compound	case	theory	remark	result
a 5-layer stack of WS2 in AbA BcB CbC BcB CaC stacking	sites lettered from the bottom, anions in capitals	r²SCAN+rVV10	not checked against measurements	vacuum-aligned CBM at fractional position 0.53 along Γ→K (top-side vacuum reference) -4.145 eV; layer 1 contribution to the CBM (layers counted from the bottom) 11 %; layer 2 contribution to the CBM (layers counted from the bottom) 26 %; layer 3 contribution to the CBM (layers counted from the bottom) 36 %; layer 4 contribution to the CBM (layers counted from the bottom) 23 %; layer 5 contribution to the CBM (layers counted from the bottom) 5 %
5-layer stack of MoS2 in AbA CaC BcB AbA BaB stacking	sites lettered from the bottom, anions in capitals	r²SCAN+rVV10	not checked against measurements	vacuum-aligned CBM at K (top-side vacuum reference) -4.387 eV; layer 1 contribution to the CBM (layers counted from the bottom) 0.00 %; layer 2 contribution to the CBM (layers counted from the bottom) 0.00 %; layer 3 contribution to the CBM (layers counted from the bottom) 0.00 %; layer 4 contribution to the CBM (layers counted from the bottom) 100 %; layer 5 contribution to the CBM (layers counted from the bottom) 0.00 %